According to PET-OMAD-S+D3(BJ) (machine-learned potential), C12H14Ru (space group P2_12_12_1, #19) (at 3 GPa) has a lowest Γ-point phonon frequency excluding acoustic modes (imaginary reported as negative) of 51.56 cm-1.